First-principles data

DFT-LDA predicts that a two-dimensional structure of Ga2SeS (+1% biaxial strain in its plane) has a ΔE vs. the undeformed cell of 1.602 meV per atom and a mean in-plane stress (σ_xx + σ_yy)/2 (negative in compression) of 1.032 N/m.

GGA-PBE predicts that rhombohedral BiAlO3 (R3c) (+2% biaxial strain in the (0001) plane) has a ΔE vs. the undeformed cell of 10.49 meV per atom and a direction-averaged in-plane stress σ_ip (positive for tension) of 7.074 GPa.

MACE-MPA-0 (machine-learned potential) predicts that CaC2-type barium dioxide (+1% biaxial strain in the (110) plane) has a ΔE vs. the undeformed cell of 1.724 meV per atom and a direction-averaged in-plane stress σ_ip (positive for tension) of 1.542 GPa.

PET-MAD-S 1.6 (machine-learned potential) gives TiGeO4 (Pmmm, No. 47) (-1% uniaxial strain along [100]) a ΔE vs. the undeformed cell of 1.300 meV per atom and a σ_uniaxial (tensile > 0) of -4.240 GPa.

GGA-PBEsol gives β-quartz silicon(IV) oxide (+1.5% uniaxial strain along [1-100]) a ΔE vs. the undeformed cell of 1.187 meV per atom and a σ_uniaxial (tensile > 0) of 1.906 GPa.

PET-OMat-S (machine-learned potential) gives L12 NiFe3 (Pm-3m, No. 221) (-2.4% biaxial strain in the (111) plane) a ΔE vs. the undeformed cell of 17.72 meV per atom and a direction-averaged in-plane stress σ_ip (positive for tension) of -13.21 GPa.

PET-OMAD-S+D3(BJ) (machine-learned potential) gives LiScS2 (R-3m) (-1% biaxial strain in the (0001) plane) a ΔE vs. the undeformed cell of 1.574 meV per atom and a direction-averaged in-plane stress σ_ip (positive for tension) of -1.560 GPa.

GGA-PBE gives Nb2ZrHfO8 (P2/m, No. 10) (+3% uniaxial strain along [010]) a ΔE vs. the undeformed cell of 4.927 meV per atom and a σ_uniaxial (tensile > 0) of 5.598 GPa.